LDA on r2SCAN+rVV10 geometries predicts that ferroelectric orthorhombic (Pca2_1) Hf$_{0.5}$Zr$_{0.5}$O$_2$(001) sandwiched between short-circuited Si-terminated CoSi$_2$(001) electrodes (8 cation planes thick, ordered alloy, fluorite-type CoSi2 strained to fit the film, abrupt single-domain model, polarization counted from cubic fluorite, with 1/2 H added for each outermost cation at its top interface, polarized toward the top interface) (remark: not checked against measurements; the electrode is strained by up to 5.1%) has an out-of-plane electric field E$_{film}$ (negative if opposed to the polarization P) of -2.0 MV/cm. DD-r2SCAN predicts that C$_{\mathrm{Al}}$–Ca$_{\mathrm{Al}}$ in alpha-Al$_2$O$_3$ (ground-state configuration in each charge state) (remark: the supercell may bias an open shell's anisotropy; not checked against measurements) has a dE_f/dε_∥ ((001) biaxial strain, tension positive, charge state -1, E$_F$ = E$_{VBM}$) of -588 meV/%, a dE_f/dε for uniaxial stress ∥ [100] (ε > 0 in tension, q = -1, E$_F$ = E$_{VBM}$, min. over orientations) of -295 meV/% and a strain coefficient of the formation energy (tension positive) for uniaxial loading along [100] with free lateral relaxation, most positive over orientations, charge -1, Fermi level at E$_V$ of -164 meV/%. HSE06 ΔSCF on r2SCAN+rVV10 geometries gives a Br atom (bonded to Cu of the surface) of reacted HBr (split into Br (on Cu) and H (on O)) on bare Cu$_2$O (111) substrate (coverage = 0.81/nm2) (remark: not checked against measurements; another termination may be more stable; the surface is metastable, as it has a lower form; includes a rearrangement of the slab; other products may be lower) a Br 3d5/2 BE shift (reference: Br attached to H in HBr vapor) of -3.89 eV. r2SCAN gives silicon on the carbon site complexed with silicon-site vanadium in 4H-SiC (space group P6$_3$mc, #186) (4H polytype, +1 charge state, at the C site with 4 Si neighbors at 1.89 Å and the Si site with 4 C neighbors at 1.88–1.89 Å) (remark: such values missed their lab check; the frozen core may make Si's shifts 10 to 20% too large) an initial-state Si 2p BE shift vs. pristine bulk (one atom, 1.1 Å from defect center) of -1.94 eV, a Si 2p core-electron binding energy shift ΔCEBE referenced to defect-free bulk (initial-state model, mean of 3 atoms at a distance of 2.9 Å from the defect centre) of -0.17 eV and a Si 2p core-electron binding energy shift ΔCEBE referenced to defect-free bulk (initial-state model, mean of 3 atoms at a distance of 3.5 Å from the defect centre) of 0.65 eV.